Simulation summary

crystal, space group, case, theory, remark, surface energy per unit area [J/m^2]
Zr2Sc2O7, "C2/m, No. 12", (001) face, r2SCAN meta-GGA, -, 1.04
W2B, "I4/mcm, No. 140", (112) face, r2SCAN meta-GGA, -, 3.55
stannite-type SnZnCu2S4, -, (112) face, r2SCAN meta-GGA, may be polar, 0.52
YGe3, "Cmcm, No. 63", (150) face, r2SCAN meta-GGA, -, 0.96
FeBiLi4Te2O12, "P1, No. 1", (111) face, r2SCAN meta-GGA, may be polar, 1.02
RuMgLaBaO6, "I-4, No. 82", (100) face, r2SCAN meta-GGA, -, 1.25
BeZn2MgO4, "Pmn21, No. 31", (110) face, r2SCAN meta-GGA, -, 1.23
Al2GaNi2, "P-3m1, No. 164", "(01-11) face, no spin", r2SCAN meta-GGA, -, 1.65
GaCdCuS3, "C2221, No. 20", (201) face, r2SCAN+rVV10, -, 0.71
ordered Hf0.75Ti0.25O2, "I-42m, No. 121", (105) face, r2SCAN+rVV10, -, 1.77
ordered Hg0.8Zn0.2Se, "R3m, No. 160", (11-20) face, r2SCAN+rVV10, -, 0.31
perovskite SrIrO3, Pnma, (210) surface, r2SCAN meta-GGA, -, 1.19
Zr3ZnN, Cmcm, (010) surface, r2SCAN+rVV10, -, 1.98
layered CrLiO2, "R-3m, No. 166", (10-14) face, r2SCAN+U, -, 1.26
In2PbTe2Se2, "Cccm, No. 66", (010) face, r2SCAN+rVV10, -, 0.31
SnAu2Na2, "C2/c, No. 15", (101) face, r2SCAN meta-GGA, -, 0.51